At the HSE06 ΔSCF on r²SCAN geometries level, substitutional Sn on the In site complexed with the Ga vacancy in indium gallium zinc oxide (InGaZnO4) (space group P2/m) (Ga and Zn ordered in rows, charge -2, on the In site with 6 O at 2.17 to 2.23 Å, atom: O with 1 Sn at 2.03 Å and 2 In at 2.13 Å, 2.0 Å from the defect) (remark: such values missed their lab check) shows an oxygen 1s core-electron binding energy minus its value at the same site in the defect-free lattice of -1.06 eV and an O 1s core-level binding energy shift relative to the average over O sites in the perfect crystal of -1.16 eV.